We ran PET-MAD-S 1.6 (machine-learned potential) on an InGaAlP$_3$(0 1 0) slab (Imm2, No. 44) (8.0 Å film) and found that its surface energy per unit area is 0.84 J/m².
We ran HSE06@PBE on a neutral Hf-on-Pt antisite in a sheet of HfZrPtS6 (36-atom cell) and found that its E$_{vac}$ − E$_{CBM}$ is 4.80 eV.
We ran r2SCAN meta-GGA on Ge$_2$SiC (P$\bar{4}$m2, No. 115) and found that its lattice parameter a is 3.570 Å and its lattice parameter c is 5.148 Å.
When AgAuO (Cmme, No. 67) is calculated with DFT (PBEsol), the computed maximum gap around the Fermi energy is 0.388 eV and the computed occupied-unoccupied gap is 0.388 eV.
When a neutral C-on-Si antisite (site 2 of 4) in TiSiC2 (P3m1) (48-atom cell, from the pure elements) is calculated with PET-OMat-S (machine-learned potential), the ΔE$_f$ is 4.17 eV.
When TiWAl$_4$ (Amm2, No. 38) is calculated with DFT-LDA, the D(E) averaged from about 0.2 eV below to about 0.2 eV above E$_F$ is 0.625 states/eV per atom.
We ran DFT (PBEsol) on a sheet of In2TeS and found that its lattice parameter a is 4.063 Å, its mean nearest-neighbour (NN) spacing is 2.676 Å, its distance between the outermost atomic planes is 5.337 Å and its mean separation ⟨d⟩ between sulfur and its 3 closest neighbors is 2.573 Å.
When Sb$_{\mathrm{W}}$ in NbWSe$_4$ (P$\bar{6}$m2, No. 187) (1 in 4) is calculated with r²SCAN+D3(BJ), the D(E) averaged from about 0.4 eV below to about 0.4 eV above E$_F$ is 0.465 states/eV per atom.